{"compound": "orthorhombic FeSn2SbO8", "space_group": "Cmmm, #65", "system": "(100) surface plane", "method": "r2SCAN+U", "γ_surf [J/m²]": 1.26}
{"compound": "tetragonal MgCo2O4", "space_group": "P4_122, #91", "system": "(111) surface plane", "method": "r²SCAN", "γ_surf [J/m²]": 1.71}
{"compound": "TiVMoB6", "space_group": "P6mm", "system": "(11-26) surface", "method": "r²SCAN", "γ_surf [J/m²]": 2.27}
{"compound": "Cu4WO5", "space_group": "I-4", "system": "(101) surface", "method": "r2SCAN+U", "γ_surf [J/m²]": 0.51}
{"compound": "triclinic Cu3Ta7O19", "space_group": "P-1, #2", "system": "(010) surface plane", "method": "r2SCAN+U", "γ_surf [J/m²]": 1.16}
{"compound": "cubic MgPo", "space_group": "F-43m, #216", "system": "(100) surface plane", "method": "r2SCAN+rVV10", "γ_surf [J/m²]": 0.47}
{"compound": "fluorite-type RaF2", "system": "(211) surface plane", "method": "r²SCAN", "γ_surf [J/m²]": 0.49}
{"compound": "tetragonal Tl2HgCdO4", "space_group": "P4/mmm, #123", "system": "(212) surface plane", "method": "r²SCAN", "remark": "perhaps lowered by a distortion", "γ_surf [J/m²]": 0.08}